Within PBEsol, HfO2 (polar orthorhombic Pca2₁) doped with Sc on 6.25% of the cation sublattice and charge-balanced by vacancies on 1.56% of O sites ((001) thin film, in-plane biaxial strain +2%, one Hf30Sc2O63 quasirandom supercell, homogeneous ferroelectric switching along the Pbcm path in which O²⁻ penetrates the cation planes) (remark: not checked against measurements) is found to have a switching barrier Eb of 167.3 meV per formula unit, a total energy change on polarization reversal with the dopant configuration frozen of 2.1 meV per formula unit and a c-axis spontaneous polarization, half the polarization change on switching of 69.4 μC/cm².